DFT results

Q: What does HSE06 (relaxed in HSE06) give for oxygen interstitial defect in a-Ga-Zn-O, Ga/Zn = 1/2 (where the defect of charge 0 is a peroxide species, first O coordinated to Ga at 1.86 Å and Zn at 2.09 Å, second to Zn at 1.91 and 2.12 Å) (remark: a learned potential made the glass; not checked against measurements, and a related check on crystals missed; one site in one model)?
A: The ε(0/2−) − Ev is 1.41 eV.

Q: What does r²SCAN give for Cr_Hf in ordered Hf0.5Zr0.5O2 (Pc) (net magnetization 1 μB (q = +1), 2 μB (q = 0)) (remark: this method missed its lab check)?
A: The ε(+/0) − Ev is 0.74 eV and the Ec − ε(+/0) is 3.73 eV.

Q: What does r²SCAN give for a nearest-neighbor In_Si–Te_Si pair in silicon (net magnetization 0 μB (q = +1), 1 μB (q = 0)) (remark: depends on the cell's size; this method missed its lab check)?
A: The ε(+/0) − Ev is 0.72 eV and the Ec − ε(+/0) is 0.05 eV.

Task: estimate the DD-r2SCAN result for a nearest-neighbor Cu_Ga–Si_As pair in gallium arsenide (lowest-energy structure taken separately for each charge) (remark: the pair may not be bound).
Answer: ε(2−/3−) − Ev 1.36 eV, pressure coefficient of the (-2/-3) charge transition level with respect to the valence band edge 20 meV/GPa and d(EC − ET)/dp, -2/-3 level 94 meV/GPa

Q: What does r²SCAN give for a nearest-neighbor C_Si–C_Si pair in zinc-blende silicon carbide (lowest-energy structure taken separately for each charge) (remark: one charge would lose its carrier to a band; not checked against measurements)?
A: The ε(2+/+) − Ev is -0.21 eV, the pressure coefficient of the (+2/+1) charge transition level with respect to the valence band edge is -6 meV/GPa and the d(EC − ET)/dp, +2/+1 level is 4 meV/GPa.

Q: What does DD-RSH-CAM give for In_Zn in cubic ordered Mg0.125Zn0.875Se (F-43m) (alloy with ordered site occupancy, 4b crystallographic site with 4 adjacent selenium atoms, 2.47 Å away on average) (remark: a lower state may be missing; a charge may not be stable; this method missed its lab check)?
A: The ε(+/0) − Ev is 3.08 eV, the Ec − ε(+/0) is 0.12 eV, the ε(0/−) − Ev is 3.10 eV and the Ec − ε(0/−) is 0.10 eV.

Q: What does DD-r2SCAN give for As on B's site next to Be on B's site in cubic BAs (F-43m) (in its lowest form at each charge) (remark: not checked against measurements)?
A: The ε(0/−) − Ev is 1.61 eV, the pressure coefficient of the (0/-1) charge transition level with respect to the valence band edge is 2 meV/GPa and the d(EC − ET)/dp, 0/-1 level is -9 meV/GPa.

Q: What does HSE give for Au_i in rhombohedral bismuth selenide (R-3m) (remark: a lower state may be missing; spin-orbit coupling matters here, and is left out; less sure for a partly filled d or f shell; a charge may not be stable; this method missed its lab check)?
A: The ε(3+/+) − Ev is 0.08 eV and the Ec − ε(3+/+) is 0.75 eV.

Q: What does DD-r2SCAN give for Ge_Zn in sphalerite (zinc sulfide) (net magnetization 0 μB (q = +2), 1 μB (q = +1))?
A: The ε(2+/+) − Ev is 1.89 eV and the Ec − ε(2+/+) is 2.04 eV.

Q: What does r2SCAN with HSE06 band edges + a hydrogenic model with r2SCAN's band mass give for Li_i in tetragonal lead titanate (P4mm) (remark: a lower state may be missing; the host's gap is unsure)?
A: The ε(+/0) − Ev is 3.04 eV and the Ec − ε(+/0) is 0.01 eV.

Task: estimate the DD-RSH-CAM result for Cu on In's site in InAl3P4 (P-43m) (an ordered alloy) (remark: less sure for a partly filled d or f shell; this method missed its lab check).
Answer: ε(0/−) − Ev 0.45 eV, Ec − ε(0/−) 2.10 eV, ε(−/2−) − Ev 1.86 eV and Ec − ε(−/2−) 0.69 eV

Q: What does rev-vdW-DF2 give for Sc adsorbed on free-standing single-layer 2H-MoSe2 (remark: the same atoms are lower as another defect; such values missed their lab check)?
A: The ε(+/0) − Ev is 0.81 eV, the Ec − ε(+/0) is 0.68 eV, the (+1/0) transition level referenced to vacuum is -4.72 eV, the ε(0/−) − Ev is 1.53 eV, the Ec − ε(0/−) is -0.04 eV and the (0/-1) transition level referenced to vacuum is -4.00 eV.